Calculated properties

the gas-phase ion-pair formation e⁻ + ZnMe(SiCl3) → Zn(SiCl3)⁺ + CH3⁻ + e⁻; CCSD(T)//ωB97X-D3(BJ) (remark: not checked against measurements); thermodynamic energy threshold E_thr at 0 K: 10.32 eV
bare HfN(100) slab, recoil ejection of Hf from the surface, kick along the outward normal to the Hf atom, which has 5 Hf-N bonds to the surface and lies 0.14 Å below the highest atom, 0.82 nm² cell at 0 K, one trajectory after a recoil of 10.5 eV; r2SCAN molecular dynamics; magnetization integrated over the atomic spheres of the Hf at 16.08 fs: 0.34 μB; magnetization integrated over the atomic spheres of the Hf at 32.89 fs: 0.44 μB; magnetization integrated over the atomic spheres of the Hf at 49.74 fs: 0.40 μB; magnetization integrated over the atomic spheres of the Hf at 72.19 fs: 0.36 μB; magnetization integrated over the atomic spheres of the Hf at 103.07 fs: 1.20 μB; magnetization integrated over the atomic spheres of the Hf at 136.75 fs: 1.27 μB
amorphous SiO2 with 1.4 free OH per nm², etch step (*O)3Si(OH) + H2O(g) → (*O)2Si(OH)2 + *OH (H2O breaking the Si-O back bond, with a neighbouring group of the surface as the proton's relay), at the Si that starts bonded to O at 1.62, O at 1.64, O at 1.64 and O at 1.66 Å, whose 1.64 Å bond breaks, 1.45 nm² cell; r2SCAN+rVV10 (remark: not checked against measurements; one patch of a glass that a learned potential made; one site of one small amorphous model; other bonds change too; the surface is metastable, as it has a lower form); E(product) − E(separated reactants): -1.06 eV
TiN (titanium nitride) (Fm-3m, No. 225), ordered S-for-N substitution (1 per 8 N sites), neutral Ti8N7S cell of symmetry Fm-3m, in tension along [100], other stresses relaxed; DFT (r2SCAN); lateral strain ε_lat parallel to [010] at 1% axial extension: -0.2 %; lateral strain ε_lat parallel to [010] at 2.5% axial extension: -0.4 %; lateral strain ε_lat parallel to [010] at 5% axial extension: -0.7 %; lateral strain ε_lat parallel to [010] at 7.5% axial extension: -1.1 %; lateral strain ε_lat parallel to [010] at 10% axial extension: -1.5 %; lateral strain ε_lat parallel to [010] at 12.5% axial extension: -1.8 %
the aqueous oxidation of the Si-Ge bond of SiF3-Ge(GeH3)3 (a cluster model of SiGe) by H2O2, 3 further explicit waters, etchant at 1 mol/L, multistep oxidation; r2SCAN-D4/SMD//B3LYP-D4 (remark: this method missed its lab check); Gibbs free energy of the reactant complex relative to the separated reactants at 25 °C: 28.4 kJ/mol; ΔG‡(TS1) vs. separated reactants (Si–O formation + H transfer, 25 °C): 22.7 kJ/mol; Gibbs free energy of the intermediate (adduct) relative to the separated reactants at 25 °C: 19.9 kJ/mol; G_rel of TS2 (Ge–O formation, Si–Ge and O–O scission, H-transfer, 25 °C, zero at isolated reactants): 12.2 kJ/mol; G_rel of the product complex (25 °C, reference: infinitely separated reactants): -433.3 kJ/mol
pristine copper (111) substrate, surface Cu atom (bonded to 9 Cu, and to 2 Co of the adsorbate; level with the adsorbate-free surface's top heavy atom) beside intact adsorbed Co2(CO)8, coverage 1.14 per nm²; r2SCAN+rVV10 (remark: at best metastable, as a reacted form is lower); minimum Cu–Cu bond length: 2.48 angstrom; longest Cu–Cu bond length: 2.56 angstrom; surface–adsorbate Cu–Co bond length: 2.65 angstrom
hexagonal lanthana, substitutional Mn impurity at the La site, charge -1, spin 5/2, about C3v symmetry, nucleus: Mn with 4 O at 2.08 to 2.15 Å, part of the defect and with the most spin; hybrid DFT (HSE06); spin-up minus spin-down electron count in the atom's Voronoi cell: 4.663 electrons; s contribution to the site's PAW-sphere spin magnetisation: 0.030 electrons; p-orbital spin population in the atom's PAW sphere: 0.040 electrons; integrated d spin density inside the atomic PAW sphere: 4.436 electrons
hydroxylated monoclinic HfO2(-111), with 2.3 terminal OH and 2.3 bridging OH per nm², reaction O-SiH2(NHtBu)* + H2O → O-SiH2(OH)* + tBuNH2 (co-reactant's ligand exchange; following O-H* + SiH2(NHtBu)2 → O-SiH2(NHtBu)* + tBuNH2; the grafted Si is bonded to two O of the surface), 1.31 nm² cell; rev-vdW-DF2//r2SCAN+rVV10 (remark: r2SCAN+rVV10 missed its lab check on barriers; a higher saddle may lie on the way; other bonds change too; the barrier may be largely the molecule's release from another site); Ea,rev (from adsorbed products): 1.72 eV
pristine Ru(0001) slab, band of the antisymmetric deformation of CH3 bonded to Si (the lower in wavenumber of 2 such; one mode per cell) at the reacting site after the step SiMe3* → SiMe2* + Me* (earlier: SiMe3(NMe2) dissociates at its bond to NMe2), 1.0 nm² cell; rev-vdW-DF2 (remark: such values missed their lab check in r2SCAN+rVV10; the product may have lower forms); harmonic wavenumber: 1308 cm⁻¹
bare amorphous Al2O3, C atom (bonded to H, N and C; one of 2 alike) of intact adsorbed pyridine, coverage 0.90 per nm²; PBEsol ΔSCF on r2SCAN+rVV10 geometries (remark: one small patch, and a learned potential made the glass; a bond of the surface opens); EB(C 1s) (adsorbate-free surface E_vac = 0, calibrated to one experimental line): 292.68 eV
CdTe (cadmium telluride) (F-43m, No. 216), Cd-site Na in the core of the 30° Cd-core Shockley partial, Burgers vector 1/6⟨112⟩, line along ⟨110⟩, glide plane (111), core structure: glide set, unreconstructed, one defect per 18.5 Å of line; HSE06 on r2SCAN geometries (remark: not checked against measurements); most stable charge state at the dislocation core with the Fermi level at mid-gap: -1 e; most stable charge state in the bulk with the Fermi level at mid-gap: -1 e
single Ga atom inserted into an amorphous SiCN:H network with 21 at.% H, charge 0, mean over cells; DFT (r2SCAN) (remark: the glass is a bond-switching model; the guest binds to a flaw of the glass in some cells); Bader net charge qB of Ga at the initial site of the migration path: 0.70 e; strain energy of the amorphous host at the initial state of the hop: 0.50 eV
beta-Si3N4 (P63/m), Rh on Si's site, charge 0, spin 1/2, about Cs symmetry, nucleus: N with 2 Si at 1.69 to 1.71 Å and 1 Rh at 1.95 Å, 1.95 Å from the atom with the most spin, mean of 2 alike; hybrid DFT (HSE06); p-orbital spin population in the atom's PAW sphere: 0.054 electrons
BN (boron nitride) (F-43m, No. 216), B-on-N antisite defect, charge 0, spin 1, about Cs symmetry, nucleus: B with 3 N at 1.53 to 1.57 Å and 1 B at 1.66 Å, 1.66 Å from the atom with the most spin; r2SCAN on HSE06 geometries (remark: the ground state is unsure; in a test radical the isotropic part was over 25% off the all-electron value); isotropic ¹¹B hyperfine coupling constant: 27.2 MHz; ¹¹B anisotropic hyperfine constant b (A∥ = a + 2b): 8.37 MHz
the reaction N2* → 2 N* on Si-terminated Mo5Si3(110); optB88-vdW//rev-vdW-DF2 (remark: not checked against measurements); ΔrE for separately adsorbed species: -1.47 eV
wurtzite Al0.67Sc0.33N with Hf on 8.33% of the cation sites and C on 8.33% of the anion sites, stress-free, one quasi-random Al28Sc16Hf4C4N44 cell; hybrid DFT (HSE06); κ⊥ (static, perpendicular to c, fixed strain): 10.01; static relative permittivity εr along c at constant strain: 16.28
amorphous In-Zn oxide (In:Zn = 2:1), defect-free; HSE06 on r2SCAN geometries (remark: such values missed their lab check; a learned potential made the glass); maximum mean magnitude of the ⁶⁷Zn nuclear quadrupole coupling constant C_Q over 8 quenched samples: 23.4 MHz; 1σ sample-to-sample spread in the mean absolute ⁶⁷Zn quadrupolar coupling constant C_Q across 8 quenched samples: 1.3 MHz
gas-phase ligand exchange between SnH3Cl and BH3 to form SnH4 and BH2Cl; ωB97X-D3(BJ); entropy of activation at 298 K and 1 bar (singlet pathway, from separated reactants): -133.9 J/(mol K); ZPE correction to the singlet barrier height measured from the isolated reactants: 12.5 kJ/mol
3C-silicon carbide, substitutional Cu impurity at the C site, charge +2, 1 unpaired electron, no free-carrier scattering, 1e20 defects/cm³; r2SCAN + T-matrix and Boltzmann transport (remark: this method missed its lab check on dopants that give free carriers; leaves out scattering by the defect's spin or reorientation; may not be converged in the phonon mesh; rough, as its electronic state depends on the k-points); lattice thermal conductivity at 300 K with defect scattering from the mass difference only: 256 W/(m·K)
Al(iPr-amd)I adsorbed on Al/Cu-terminated η2-CuAl(001) (axes b < c < a), iPr-amd: N,N'-diisopropylacetamidinate; rev-vdW-DF2; minimum bond length from adsorbed-species aluminum to surface copper: 2.36 angstrom; minimum Al(ads)-Al(surf) bond distance: 2.86 angstrom; minimum bond length from adsorbed-species carbon to surface aluminum: 2.11 angstrom; minimum bond length from adsorbed-species nitrogen to surface aluminum: 2.03 angstrom; intra-adsorbate Al–C bond length: 2.51 angstrom; max. C-C bond length (adsorbate): 1.53 angstrom
monoclinic ZrO2 (P21/c), interstitial O, net spin 0 μB at charge 0 and 1 μB at charge -1; DD-r2SCAN (remark: a lower electronic state was found; one charge is never the lowest (negative U); one vibration describes it poorly; the host also self-traps holes; from an extrapolated curve; such barriers missed their lab check, and real ones can be far lower); ΔEb for h⁺ capture (Marcus), initial charge state -1: 0.01 eV
zincblende SiGe, pair made of a vacant Si site and interstitial H, an ordered alloy, net spin 2 μB at charge -1 and 1 μB at charge -2; hybrid DFT (HSE06) (remark: the spin is unsure; such values missed their lab check); Franck–Condon shift dFC in charge state -1, from the geometry of charge state -2: 0.16 eV; HR factor, q = -1, starting at the q = -2 geometry: 12; effective vibrational quantum ħΩ at charge -1 along the generalized coordinate Q between charge states -1 and -2: 14 meV; Franck–Condon shift dFC in charge state -2, from the geometry of charge state -1: 0.15 eV; HR factor, q = -2, starting at the q = -1 geometry: 11; effective vibrational quantum ħΩ at charge -2 along the generalized coordinate Q between charge states -1 and -2: 14 meV
Ag at the Σ5 (001) twist grain boundary in fcc Rh, substituting for Rh, 2.77 solute atoms per nm²; PBEsol + Landauer transport (remark: the same calculation in r2SCAN missed its lab check on pure metals' clean boundaries; may not be converged); added area-specific resistance vs. the undoped boundary: 0.087 fΩ m²; area-normalized resistance: 0.509 fΩ m²; mean probability of electron backscattering at the interface: 54.6 %; Landauer conductance divided by cross-sectional area: 1.073 ×10¹⁵ S/m²
C substituting for O, with H added, near the a-HfO2/a-InGa3Zn2O8 interface, 1.9 Å into the amorphous InGa3Zn2O8 from interface 1; hybrid DFT (HSE06) (remark: one site in one model; shallow levels aren't counted; the passivant doesn't stay bonded at the defect; includes a wider rearrangement of the stack; its depth differs with its charge); stable charge state q at EF = EV (amorphous InGa3Zn2O8): 7 e; stable charge state with the Fermi level at the conduction band minimum of a-InGa3Zn2O8: 5 e